Q: What does r²SCAN+rVV10 give for the reaction Ru(PhEt)(Et-chd) → Ru(Et-chd)* + PhEt* (Ru(PhEt)(Et-chd) = (1-ethyl-1,4-cyclohexadiene)(ethylbenzene)ruthenium) on Cu(111) (clean surface) (in-plane cell area 1.48 nm²) (remark: the saddle may be that of another motion)?
A: The Bader partial charge on the reacting Ru atom in the transition-state structure is 0.58 e.

Task: estimate the r²SCAN+rVV10 result for the reaction Ru(EtCp)2 → C14H17Ru* + H* (by C-H scission; Ru(EtCp)2 = bis(ethylcyclopentadienyl)ruthenium) at a full inhibitor layer of benzoic acid (bound by PhCOOH → C7H5O2* + ½ H2; 1.9 per nm²) on Ru(0001) (clean surface) (in-plane cell area 1.57 nm²) (remark: the inhibitors move aside, over an unknown barrier).
Answer: Bader partial charge on the reacting Ru atom in the transition-state structure 0.11 e, Bader partial charge on the reacting C atom in the transition-state structure -0.26 e and Bader partial charge on the reacting H atom in the transition-state structure -0.05 e